Neutral V<sub>Zn</sub> (site 1 of 2) in BaSr<sub>3</sub>Zn<sub>2</sub> (C2/m, monoclinic) (36-atom cell, from the pure elements) was studied in r2SCAN, where its formation energy equals 0.7 eV.